Calculated properties

r2SCAN+rVV10 gives a LiCd₂GaS₄(1 0 2) slab (I-42m) a surface energy of 0.64 J/m2.

DFT-r2SCAN predicts that a Sr₄PdO₆(12-32) slab (R-3c) has a surface energy of 1.16 J/m2.

DFT-r2SCAN gives a Cs₁₀NbAsS₈Cl₄(1 1 0) slab (Imm2) a surface energy of 0.19 J/m2.

r2SCAN+rVV10 predicts that the (170) surface of PrSnGe (Cmcm) has a surface energy of 0.98 J/m2.